First-principles data

[Sc(C$_4$H$_3$O$_6$)(H$_2$O)$_4$] in aqueous solution, distorted capped trigonal prismatic, singlet, ligand bound by 1 alcohol O and 2 carboxyl O, protonated at alcohol O; ligand, in any protonation state: L-tartrate
functional: ωB97M-V/SMD//B3LYP-D4 with no outer waters
Wiberg bond order from Sc to the ligand's alcohol O: 0.67
WBI_min(Sc–O_carboxyl): 0.40
largest Wiberg bond index between Sc and a carboxyl O of the ligand: 0.43
minimum scandium–water Wiberg bond index: 0.27
highest Wiberg bond index (WBI) between Sc and a coordinated water molecule: 0.30